Computed values

Formula & Symmetry & Method & Result \\
\hline
Nb2TaTiSi2 & Immm, orthorhombic & HSE & electronic density of states near the Fermi level (within about 0.4 eV) 0.401 states/eV per atom \\
Pd3Pt3Cu2 & Immm, orthorhombic & HISS & electronic density of states near the Fermi level (within about 0.4 eV) 0.625 states/eV per atom; highest zone-center phonon frequency of the computed cell 231.9 1/cm; mixing energy relative to Pt3Cu and Pd3Cu in the P4/mmm structure -7.941 meV/atom \\